DFT results

Task: estimate the LDA result for Vac_Zr (q = 0) in monoclinic ZrS₂I₂ (C2/m, No. 12) (pure-element reservoirs, 30-atom supercell) (remark: doubtful: it includes the strain energy of another functional's geometry).
Answer: formation enthalpy 6.9 eV